Computed values

- Cu2TiS3 (Cc, No. 9), nonmagnetic calculation: r2SCAN+rVV10 formation energy from the elements -0.9 eV/atom
- NiS2 (Pnnm, No. 58), double counting: following, bands: r2scan, kelvin: 600: r2SCAN+DMFT at 600 K proportion of states on the magnetic ions at the poorer edge of the DMFT band gap, defined as 0 if the gap is absent or set by a broad band 0.00 %